Crystal; Case; Theory; Remark; Result
elementary step BHCl* + * → BH* + Cl* on Ru(0001); -; r²SCAN+rVV10//rev-vdW-DF2; not checked against measurements; reaction energy E_rxn, non-interacting separate adsorbates -0.54 eV
Mo(110) with an ordered (2×1) O adlayer in triply coordinated sites at θ = 1/2; "reaction Si2Cl6 → SiCl3* + SiCl3* (dissociative adsorption; SiCl3 = trichlorosilyl), lateral cell area of 1.12 nm²"; RPBE//r²SCAN+rVV10; not checked against measurements; ΔE_rxn from the separated reactants to the product 0.57 eV